Simulation summary

Task: estimate the PET-OMat-S (machine-learned potential) result for LaCu4In [F-43m] (-1% biaxial strain in the (001) plane) (remark: without LO-TO splitting).
Answer: maximum zone-center phonon frequency (no LO-TO splitting) 219 cm-1

Q: What does HSE06 give for cubic GdPd2In [Fm-3m] (-1% (001) biaxial strain) (remark: without LO-TO splitting)?
A: The maximum zone-center phonon frequency (no LO-TO splitting) is 140 cm-1.

Task: estimate the MACE-MPA-0 (machine-learned potential) result for trigonal Ba3Sc2ZrO9 [P-3m1] (+3% (11-20) biaxial strain) (remark: without LO-TO splitting).
Answer: maximum zone-center phonon frequency (no LO-TO splitting) 632 cm-1

Task: estimate the SevenNet-l3i5 (machine-learned potential) result for LaSbO4 [I41/a] (remark: without LO-TO splitting).
Answer: maximum zone-center phonon frequency (no LO-TO splitting) 690 cm-1

Task: estimate the PET-OMAD-S (machine-learned potential) result for tetragonal Au2Cu [I4/mmm] (remark: without LO-TO splitting).
Answer: maximum zone-center phonon frequency (no LO-TO splitting) 199 cm-1

Task: estimate the r2SCAN result for Ti2HfBi [P4/mmm] (remark: without LO-TO splitting).
Answer: maximum zone-center phonon frequency (no LO-TO splitting) 218 cm-1

Task: estimate the PBEsol result for MnP-type PdSi [Pnma] (-3.6% uniaxial strain along [001], other dimensions held) (remark: without LO-TO splitting).
Answer: maximum zone-center phonon frequency (no LO-TO splitting) 402 cm-1

Task: estimate the HSE06 result for tetragonal ZnSc2GeN4 [I-4] (in the ZnSc2SnN4 lattice) (remark: without LO-TO splitting).
Answer: maximum zone-center phonon frequency (no LO-TO splitting) 648 cm-1

Q: What does PBEsol give for hexagonal HfCuGa [P-6m2] (remark: without LO-TO splitting)?
A: The maximum zone-center phonon frequency (no LO-TO splitting) is 259 cm-1.

Task: estimate the PET-OMAD-S (machine-learned potential) result for Ag2ZnSiS2Se2 [Fmm2] (remark: without LO-TO splitting).
Answer: maximum zone-center phonon frequency (no LO-TO splitting) 460 cm-1

Q: What does PET-OMat-S (machine-learned potential) give for orthorhombic WRh [Pmma] (remark: without LO-TO splitting)?
A: The maximum zone-center phonon frequency (no LO-TO splitting) is 209 cm-1.

Task: estimate the PET-OMAD-S (machine-learned potential) result for tetragonal LaTeF [P4/nmm] (remark: without LO-TO splitting).
Answer: maximum zone-center phonon frequency (no LO-TO splitting) 228 cm-1

Task: estimate the PBEsol result for rhombohedral AgZnSH [R-3m] (remark: without LO-TO splitting).
Answer: maximum zone-center phonon frequency (no LO-TO splitting) 1437 cm-1

Q: What does r2SCAN give for cubic Ba6HfO8 [Fm-3m] (at a pressure of 4 GPa) (remark: without LO-TO splitting)?
A: The maximum zone-center phonon frequency (no LO-TO splitting) is 571 cm-1.

Task: estimate the rev-vdW-DF2 result for trigonal TeSbBr [P3m1] (remark: without LO-TO splitting).
Answer: maximum zone-center phonon frequency (no LO-TO splitting) 186 cm-1

Task: estimate the HSE06 result for orthorhombic Pt2AgZn [Pmmm] (remark: without LO-TO splitting).
Answer: maximum zone-center phonon frequency (no LO-TO splitting) 192 cm-1